* aluminum telluride (Cc, No. 9), Sb_{Te} defect: r²SCAN+rVV10, against HSE06's band edges position of the defect's donor level below E_CBM 1.62 eV, acceptor ionization energy 1.22 eV, ionization energy of the deepest defect level, measured from the nearer band edge 0.86 eV, acceptor-related emission peak energy 1.00 eV, classical barrier for nonradiative carrier capture 1.13 eV
* AlNbTe2Br5 (C2/m, No. 12), H_{i} defect: r²SCAN+rVV10, against HSE06's band edges position of the defect's donor level below E_CBM 1.14 eV, acceptor ionization energy 0.20 eV, ionization energy of the deepest defect level, measured from the nearer band edge 0.20 eV, defect formation energy of interstitial hydrogen in the +1 charge state for E_F at the top of the valence band 1.15 eV
* Cu2MgGeO4 (P2/c, No. 13), H_{i} defect: r²SCAN, against HSE06's band edges position of the defect's donor level below E_CBM 1.53 eV, acceptor ionization energy 2.16 eV, ionization energy of the deepest defect level, measured from the nearer band edge 1.01 eV, defect formation energy of interstitial hydrogen in the +1 charge state for E_F at the top of the valence band 0.49 eV
* Mg3SbN (Pm-3m, No. 221), H_{i} defect: r²SCAN+rVV10, against HSE06's band edges position of the defect's donor level below E_CBM 0.21 eV, acceptor ionization energy 1.22 eV, ionization energy of the deepest defect level, measured from the nearer band edge 0.21 eV, defect formation energy of interstitial hydrogen in the +1 charge state for E_F at the top of the valence band 0.81 eV